DFT results

r²SCAN+rVV10 run on Pb7S3Se3Te in P1, neutral Te interstitial, 28-atom cell finished: calculated maximum gap around the Fermi energy = 0.506 eV, calculated HOMO-LUMO gap = 0.506 eV